Computed values

Compound & Symmetry & expt. & Method & Result \\
\hline
CsYScI6 & C2 & - & r2SCAN+rVV10 & AFM–PM transition temperature T$_{N}$ 4.5 K; mean-field transition temperature T$_{MF}$ 10 K; Curie–Weiss temperature -10 K; magnon bandwidth W 5.4 meV; maximum spin wave speed c$_{max}$ 5.2 km/s \\
BaSnS$_{2}$ & Pmn2$_{1}$ & BaSnS2 (monoclinic, P21/c): density = 4.6298 g/cm³ (from X-ray cell) & r2SCAN+rVV10 & energy above hull (E$_{hull}$) 106 meV atom⁻¹; atomization energy per atom 4.39 eV atom⁻¹; mass per unit volume 4.67 g cm⁻³; formation energy with SOC -1.420 eV atom⁻¹ \\
Ba$_{6}$Pt$_{2}$PI$_{3}$ & C2/m & - & r2SCAN+rVV10 & mean atomic volume 39 Å³/atom \\
CaAu$_{3}$Ga$_{2}$ & P6$_{3}$/mmc & - & r2SCAN & real part of the relative permittivity at 633 nm -11; imaginary part of the dielectric function at 633 nm 22 \\